Calculated properties

Crystal; Symmetry; System; Functional; Heat of formation [eV per atom]
cubic Al4P3N; P-43m; -; PBEsol; -0.64
hexagonal Cs4SnPBr3; P-6m2; -; PET-MAD-S 1.6 (machine-learned potential); -1.32
hexagonal ordered Cd0.5Zn0.5S; P-6m2; initialized in the P-6m2 phase; LDA; -0.59
rhombohedral Mg2Ge2N3Cl3; R3; -; r2SCAN; -0.79
monoclinic CdHg2Te3; Cm; -; PET-OMAD-S (machine-learned potential); -0.21
orthorhombic Sn3PbSeS3; Immm; -; PBEsol; -0.48
tetragonal TiWRuCu; P4mm; -; PBEsol; 0.04
GaScBN3; P3m1; -; r2SCAN; -0.74